Calculated properties

| formula | symmetry | theory | remark | electrons' part of the Pockels coefficient (r43) [pm/V] | electrons' part of the Pockels coefficient (r32) [pm/V] | electrons' part of the Pockels coefficient (r12) [pm/V] | electrons' part of the Pockels coefficient (r61) [pm/V] | electrons' part of the Pockels coefficient (r41) [pm/V] | electrons' part of the Pockels coefficient (r63) [pm/V] |
|---|---|---|---|---|---|---|---|---|---|
| SrAg₂SiSe₂S₂ | C2 | DFT (r2SCAN) | signs depend on the cell's orientation | -0.33 | -0.35 | 0.67 | 0.56 | 0.20 | 0.16 |